Computed values

Crystal & Symmetry & Method & Result \\
\hline
Au1 Ni2 Sn4 & R3̄m & r²SCAN & nearest neighbours (Ni–Sn) 2.60 Å; nearest neighbours (Ni–Au) 2.65 Å \\
As4 Hf1 Pd4 Zr2 & Pm & r²SCAN & nearest neighbours (Pd–As) 2.48 Å; nearest neighbours (Hf–As) 2.63 Å; nearest neighbours (Zr–As) 2.76 Å \\
Co2ZrGa & P63/mmc & r²SCAN & nearest neighbours (Co–Co) 2.39 Å; nearest neighbours (Co–Ga) 2.52 Å; nearest neighbours (Co–Zr) 2.68 Å \\
Ba3 La1 Te6 Y2 & C2/m & r²SCAN+rVV10 & nearest neighbours (Y–Te) 3.13 Å; nearest neighbours (La–Te) 3.23 Å; nearest neighbours (Ba–Te) 3.38 Å \\
Cl12 Rb4 Sb1 Tl1 & P4/mmm & r²SCAN+rVV10 & nearest neighbours (Sb–Cl) 2.39 Å; nearest neighbours (Tl–Cl) 2.58 Å; nearest neighbours (Rb–Cl) 3.39 Å \\
Cu6 I1 Lu1 O8 & Fm3̄m & r²SCAN & nearest neighbours (Cu–O) 1.92 Å; nearest neighbours (Lu–O) 2.28 Å; nearest neighbours (Cu–I) 3.25 Å \\
Ag2 Cs1 P1 Se4 & I222 & r²SCAN+rVV10 & nearest neighbours (P–Se) 2.22 Å; nearest neighbours (Ag–Se) 2.54 Å; nearest neighbours (Cs–Se) 3.53 Å \\
Ge2 Nb2 Ni1 & C2/m & r²SCAN & nearest neighbours (Ni–Ge) 2.27 Å; nearest neighbours (Nb–Ge) 2.65 Å \\